Simulation summary

Ga2S2Te in I41md, -1.5% uniaxial strain along [100] by DFT-r2SCAN (remark: without LO-TO splitting) → highest-frequency Γ mode without LO–TO splitting 386 1/cm
MoO2I2 in C2/c, at 4 GPa by r²SCAN+rVV10 (remark: without LO-TO splitting) → highest-frequency Γ mode without LO–TO splitting 854 1/cm
TaSn2ScO6 in Amm2, #38 by PET-OMAD-S (machine-learned potential) (remark: without LO-TO splitting) → highest-frequency Γ mode without LO–TO splitting 730 1/cm
PtSSe in P3m1, at 2 GPa by r²SCAN+D3(BJ) (remark: without LO-TO splitting) → highest-frequency Γ mode without LO–TO splitting 332 1/cm
AgIn4AlTe8 in P-42m by DFT-PBEsol (remark: without LO-TO splitting) → highest-frequency Γ mode without LO–TO splitting 307 1/cm
SnAl2O5 in Cmcm, #63 by DFT-PBEsol (remark: without LO-TO splitting) → highest-frequency Γ mode without LO–TO splitting 850 1/cm
HfV2N in P4/nmm by PET-OMat-S (machine-learned potential) (remark: without LO-TO splitting) → highest-frequency Γ mode without LO–TO splitting 510 1/cm
V3N in P6322, #182 by PET-OMat-S (machine-learned potential) (remark: without LO-TO splitting) → highest-frequency Γ mode without LO–TO splitting 666 1/cm
AlZn2MgCa in I-4m2, #119 by MACE-MPA-0 (machine-learned potential) (remark: without LO-TO splitting) → highest-frequency Γ mode without LO–TO splitting 234 1/cm
Rb2SCl4IBr in I4mm, #107 by DFT-r2SCAN (remark: without LO-TO splitting) → highest-frequency Γ mode without LO–TO splitting 327 1/cm
NaCaSeCl in R3m by PET-OMat-S (machine-learned potential) (remark: without LO-TO splitting) → highest-frequency Γ mode without LO–TO splitting 228 1/cm
LaRa2SbO6 in R-3, #148 by DFT-PBEsol (remark: without LO-TO splitting) → highest-frequency Γ mode without LO–TO splitting 702 1/cm
AgPd5 in P4/mmm, #123 by HISS (remark: without LO-TO splitting) → highest-frequency Γ mode without LO–TO splitting 201 1/cm
AlSc2Y2N5 in Immm, #71 by PET-OMat-S (machine-learned potential) (remark: without LO-TO splitting) → highest-frequency Γ mode without LO–TO splitting 657 1/cm
AlAgRu4Mo2 in R-3m, #166 by DFT-PBEsol (remark: without LO-TO splitting) → highest-frequency Γ mode without LO–TO splitting 366 1/cm
MgHg3ZnTe5 in R3m, at 1.5 GPa by DFT-PBEsol (remark: without LO-TO splitting) → highest-frequency Γ mode without LO–TO splitting 276 1/cm
Ba6Se3TeS2 in C2/m, #12 by PET-OMAD-S (machine-learned potential) (remark: without LO-TO splitting) → highest-frequency Γ mode without LO–TO splitting 178 1/cm
Ga2Au3 in P-3m1, #164 by DFT-PBEsol (remark: without LO-TO splitting) → highest-frequency Γ mode without LO–TO splitting 174 1/cm
CuCaP in P63/mmc, #194 by DFT-PBEsol (remark: without LO-TO splitting) → highest-frequency Γ mode without LO–TO splitting 311 1/cm
Pd3Ca2Si in R-3m, #166, (11-20) biaxial strain, ε = +1% by DFT-PBEsol (remark: without LO-TO splitting) → highest-frequency Γ mode without LO–TO splitting 273 1/cm
PtSeTe in P-3m1, #164, -2.25% strain applied along the [1-100] axis by optB88-vdW (remark: without LO-TO splitting) → highest-frequency Γ mode without LO–TO splitting 202 1/cm
K2InCl5 in C2, on the lattice of K2InBr5 by DFT-r2SCAN (remark: without LO-TO splitting) → highest-frequency Γ mode without LO–TO splitting 283 1/cm
Al2C in P63/mmc, #194 by HSE06+D3(BJ) (remark: without LO-TO splitting) → highest-frequency Γ mode without LO–TO splitting 719 1/cm
CuIr2 in P-3m1 by DFT-PBEsol (remark: without LO-TO splitting) → highest-frequency Γ mode without LO–TO splitting 247 1/cm
BiCs2Rb in Fm-3m, #225 by DFT-PBEsol (remark: without LO-TO splitting) → highest-frequency Γ mode without LO–TO splitting 64 1/cm
AgPd2W in P4/mmm, #123 by DFT-HSE06 (remark: without LO-TO splitting) → highest-frequency Γ mode without LO–TO splitting 214 1/cm
dolomite-type MgSrC2O6 by r²SCAN+D3(BJ) (remark: without LO-TO splitting) → highest-frequency Γ mode without LO–TO splitting 1459 1/cm
GaAgCd2Te4 in I-42m, #121, keeping the Mg2AgGaTe4 lattice by DFT-r2SCAN (remark: without LO-TO splitting) → highest-frequency Γ mode without LO–TO splitting 199 1/cm
ordered MgS0.25Se0.75 in Pmmm, #47 by DFT-PBEsol (remark: without LO-TO splitting) → highest-frequency Γ mode without LO–TO splitting 295 1/cm
PtRh7 in Fm-3m, #225 by GFN1-xTB (tight binding) (remark: without LO-TO splitting) → highest-frequency Γ mode without LO–TO splitting 192 1/cm
Al3NP2 in C222, #21 by DFT-PBEsol (remark: without LO-TO splitting) → highest-frequency Γ mode without LO–TO splitting 578 1/cm
ordered Hf0.5Zr0.5NbSi in I4mm, #107 by PET-MAD-S 1.6 (machine-learned potential) (remark: without LO-TO splitting) → highest-frequency Γ mode without LO–TO splitting 344 1/cm